Computed values

When the gas-phase ion-pair formation e⁻ + Rh(NMe2) → Rh⁺ + NMe2⁻ + e⁻ is calculated with CCSD(T)//ωB97X-D3(BJ) (remark: not checked against measurements; an atom's spin-orbit lowering may be too small), the 0 K thermochemical threshold energy is 9.19 eV. We ran PBE0-D3(BJ)//ωB97X-D3(BJ) on the gas-phase dipolar dissociation e⁻ + RuI → Ru⁺ + I⁻ + e⁻ (remark: not checked against measurements; includes a large, rough spin-orbit shift; an atom's spin-orbit lowering may be too small) and found that its 0 K thermochemical threshold energy is 6.92 eV. We ran r2SCAN-D4//ωB97X-D3(BJ) on the gas-phase ion-pair formation e⁻ + GaMe3(PH3) → GaMe2(PH3)⁺ + CH3⁻ + e⁻ (remark: not checked against measurements) and found that its 0 K thermochemical threshold energy is 8.38 eV. When the gas-phase dissociative electron attachment e⁻ + Hf(NMe2)3(OEt) → Hf(NMe2)2(OEt) + NMe2⁻ is calculated with B2GP-PLYP-D3(BJ)//ωB97X-D3(BJ) (remark: not checked against measurements), the 0 K thermochemical threshold energy is 3.69 eV. We ran r2SCAN-D4//ωB97X-D3(BJ) on the electron-induced dipolar dissociation of gaseous TiBr₃ into Br⁻ and TiBr₂⁺ (remark: not checked against measurements) and found that its 0 K thermochemical threshold energy is 8.49 eV. When the production of NH₂⁻ plus RhCl by dissociative attachment of a free electron to vapor-phase RhCl(NH₂) is calculated with r2SCAN-D4//ωB97X-D3(BJ) (remark: not checked against measurements; a ground state's spin is unsure), the 0 K thermochemical threshold energy is 2.06 eV. We ran CCSD(T)//ωB97X-D3(BJ) on the formation of the CH₂I⁺/CH₃⁻ ion pair in electron collisions with free C₂H₅I molecules (parent molecule: iodoethane) (remark: not checked against measurements) and found that its 0 K thermochemical threshold energy is 11.97 eV. We ran CCSD(T)//ωB97X-D3(BJ) on the gas-phase electron-impact dissociative ionization e + Hf(SH)₄ → Hf(SH)₃⁺ + SH + 2e (remark: not checked against measurements) and found that its 0 K thermochemical threshold energy is 11.09 eV. When the gas-phase dissociative ionization e⁻ + VCl3(SMe) → VCl2(SMe) + Cl⁺ + 2 e⁻ is calculated with r2SCAN-D4//ωB97X-D3(BJ) (remark: not checked against measurements), the 0 K thermochemical threshold energy is 16.74 eV. When the gas-phase dissociative electron attachment e⁻ + Hf(OMe)4 → Hf(OMe)3⁻ + OCH3 is calculated with ωB97M-V//ωB97X-D3(BJ) (remark: not checked against measurements), the 0 K thermochemical threshold energy is 4.75 eV. When the gas-phase ion-pair formation e⁻ + SiMe3(NMe2) → SiMe3⁺ + NMe2⁻ + e⁻ is calculated with CCSD(T)//ωB97X-D3(BJ) (remark: not checked against measurements), the 0 K thermochemical threshold energy is 9.87 eV. When the gas-phase dissociative electron attachment e⁻ + AlMe2(SMe) → AlMe2⁻ + SMe is calculated with B2GP-PLYP-D3(BJ)//ωB97X-D3(BJ) (remark: not checked against measurements), the 0 K thermochemical threshold energy is 3.10 eV. When Cl⁻ production by DEA to gas-phase NbOCl with NbO as the neutral fragment is calculated with r2SCAN-D4//ωB97X-D3(BJ) (remark: not checked against measurements), the 0 K thermochemical threshold energy is 0.95 eV. When Br⁻ production by DEA to gas-phase CHClBr with CHCl as the neutral fragment is calculated with PBE0-D3(BJ)//ωB97X-D3(BJ) (remark: not checked against measurements; a ground state's spin is unsure), the 0 K thermochemical threshold energy is 0.00 eV. We ran PBE0-D3(BJ)//ωB97X-D3(BJ) on the gas-phase dissociative electron attachment e⁻ + PhNHMe → Ph + NHMe⁻ (parent molecule: N-methylaniline) (remark: not checked against measurements) and found that its 0 K thermochemical threshold energy is 3.94 eV. We ran ωB97M-V//ωB97X-D3(BJ) on the gas-phase dissociative electron attachment e⁻ + SiHFClI → SiHClI⁻ + F (remark: not checked against measurements) and found that its 0 K thermochemical threshold energy is 3.82 eV.